Task: estimate the HSEsol result for zirconium titanium selenide (ZrTiSe4) [P2/m].
Answer: calculated energy band gap 0.3 eV

Task: estimate the r²SCAN result for Cd3Hg2S4Se [R3m] (ε_biax = +3% in the (0001) plane).
Answer: strain perpendicular to the (0001) plane -2.835 %

Q: What does HSE06 give for intermetallic Ti4CoIrAl4 [P-1] (remark: doubtful: the cells may be in different spin or electronic states, so their differences needn't come from the stated change)?
A: The mixing enthalpy with respect to C2/m Ti2CoAl2 and C2/m Ti2IrAl2 is -87.72 meV/atom.

Q: What does PET-OMat-S (machine-learned potential) give for Cd4MnSe2Te3 [Imm2] (remark: not the ground state)?
A: The bulk elastic modulus is 39 GPa.

Q: What does r²SCAN give for strontium calcium telluride (Sr2CaTe3) [P-3m1]?
A: The density is 4.596 g/cm^3, the mean nearest-neighbor separation is 3.284 Å, the a-axis lattice constant is 4.669 Å, the lattice constant c is 11.45 Å and the mean distance d_avg of the 6 nearest atoms from the Te site is 3.303 Å.

Q: What does r²SCAN give for intermetallic InBi [I4/m] (remark: without LO-TO splitting)?
A: The highest phonon wavenumber at q = 0 (without LO–TO splitting) is 98 cm⁻¹.

Task: estimate the PBEsol result for AgInTe2 [I-42m] (-1% biaxial strain in the (110) plane) (remark: doubtful).
Answer: average electronic part of the relative permittivity 10.08 and long-wavelength index of refraction (isotropic average) 3.175
In experiments on unstrained AgInTe2 (I-42d), the electronic permittivity is 11.9 (298 K). In experiments on unstrained AgInTe2 (chalcopyrite, I-42d), the refractive index is 3.4.

Task: estimate the r2SCAN+D3(BJ) result for indium gallium sulfide (InGaS2) [R3m].
Answer: average volume per atom 24 Å3/atom

Task: estimate the optB88-vdW result for scandium ruthenium cobalt carbide (ScRuCo2C) [P4/mmm] (ε_biax = -1% in the (001) plane).
Answer: average volume per atom 12 Å3/atom

Q: What does MACE-MPA-0+D3(BJ) (machine-learned potential) give for aluminum hafnium tantalum oxide (AlHfTaO6) [P42nm]?
A: The modulus of rigidity (Hill average) is 108.2 GPa, the E_VRH is 277.1 GPa, the second-order elastic constant C11 is 270.5 GPa, the second-order elastic constant C12 is 180.8 GPa, the second-order elastic constant C13 is 138.3 GPa and the second-order elastic constant C33 is 458.6 GPa.

Q: What does r²SCAN give for LuZrTi4Co6 [I4/mmm]?
A: The density of states N(E) averaged over approximately EF ± 0.4 eV is 0.507 states/eV per atom, the degree of spin polarisation around EF is 57.27 % and the max. atomic spin moment ms is 1.383 μB.

Task: estimate the r²SCAN result for lead tantalum oxide (Pb3Ta2O8) [R-3m] (constrained to the Ba3Ta2O8 lattice) (remark: without LO-TO splitting).
Answer: highest phonon wavenumber at q = 0 (without LO–TO splitting) 885 cm⁻¹

Task: estimate the HISS result for bismuth copper oxide (BiCuO4) [Cmmm] (ε_biax = +1% in the (001) plane) (remark: doubtful: it relaxed to a cell whose proportions differ from the given one's by over 8%).
Answer: average volume per atom 11 Å3/atom

Task: estimate the HSE06 result for intermetallic Nb3Pt2 [I4/mmm] (remark: without LO-TO splitting).
Answer: highest phonon wavenumber at q = 0 (without LO–TO splitting) 244 cm⁻¹

Task: estimate the LDA result for AsN [C2/m].
Answer: average volume per atom 21 Å3/atom

Task: estimate the rVV10 result for H2InBr5 [P1].
Answer: lowest optical-branch frequency at the BZ center (negative for an imaginary mode) 36.77 cm⁻¹

Task: estimate the HSE06+D3(BJ) result for GeInTe3 [P-31m].
Answer: formation energy -0.2 eV/atom

Task: estimate the r²SCAN result for iron platinum boride (FePt3B2) [Fmm2].
Answer: density 15.62 g/cm^3, mean nearest-neighbor separation 2.315 Å, a-axis lattice constant 4.908 Å, b 7.751 Å, lattice constant c 7.408 Å and mean distance d_avg of the 15 nearest atoms from the Pt site 2.727 Å

Task: estimate the PBEsol result for strontium hafnium lead oxide (Sr3Hf2PbO9) [P-3m1] (constrained to the Ba3Hf2PbO9 lattice).
Answer: lowest optical-branch frequency at the BZ center (negative for an imaginary mode) -136.2 cm⁻¹, average electronic part of the relative permittivity 4.721, long-wavelength index of refraction (isotropic average) 2.173 and double refraction (ne − no) -0.004

Task: estimate the AK13 result for sodium calcium lutetium hydride (NaCaLuH6) [P-6].
Answer: electron effective mass 1.10 m_0

Task: estimate the PBEsol+DMFT result for Sr2MnCdO2Se2 [Cm].
Answer: maximum PM-phase persistent d-shell moment 4.779 μB and max. d-shell μ_inst 4.803 μB

Task: estimate the HSE06 result for ZnTiO3 [Cmc21].
Answer: calculated energy band gap 4.1 eV
In the lab, ZnTiO3 (R-3) shows a band gap of 3.1 eV.

Q: What does PBEsol give for intermetallic WNb2Al9 [Fmmm]?
A: The formation energy is -0.3 eV/atom.

Task: estimate the PBEsol result for intermetallic RuTiAl [I4mm] (+2.25% [110]/[001] shear strain).
Answer: total magnetic moment per atom 0.2 μB/atom